Computed values

## TaRuRhCu (Pmmm)
AM05 results
near-Fermi-level density of states (DOS, window half-width ≈ 0.2 eV): 0.919 states/eV per atom
mean carrier speed at the Fermi energy: 2.748 10⁵ m/s